[rev-vdW-DF2//r²SCAN+rVV10] CF2 on the fluorinated (111) surface of bixbyite In2O3 carrying 3.4 bridging F atoms per nm², coverage 0.56 per nm², reacted: split into CF (on O) and F (on In), 1 C-F bond opened (remark: not checked against measurements; electrons probably enter the slab's conduction band, so it's sensitive to the cell and method; other products may be lower): reactive adsorption energy from the gas (negative if exothermic) = -3.06 eV
[RPBE-D3//r²SCAN+rVV10] NH2 adsorbed on Si0.5Ge0.5(100) with OH on the Si and H on the Ge of each dimer, on alternate sides of the row, coverage 0.82 per nm², reacted: NH3 (with H from the surface, unbound) (remark: not checked against measurements; one random arrangement of the alloy; other products may be lower): reactive adsorption energy from the gas (negative if exothermic) = -2.40 eV
[r²SCAN+rVV10] B2H6 adsorbed on hydroxylated bixbyite Y2O3(111), with 3.1 bridging OH per nm², coverage 0.52 per nm², reacted: split into BH4 (on Y) and BH2 (on O), 2 B-H bonds opened (remark: not checked against measurements; other products may be lower): reactive adsorption energy from the gas (negative if exothermic) = -2.52 eV
[RPBE-D3//r²SCAN+rVV10] GaEt3 adsorbed on dried amorphous SiO2, with strained, exposed Si and 1.4 free OH per nm², coverage 0.69 per nm², reacted: split into GaC4H10 (on O) and C2H5 (on Si), 1 Ga-C bond opened (remark: the same calculation in r2SCAN+rVV10 missed its lab check; one small patch, and a learned potential made the glass; the surface is metastable, as it has a lower form; other products may be lower): reactive adsorption energy from the gas (negative if exothermic) = -3.15 eV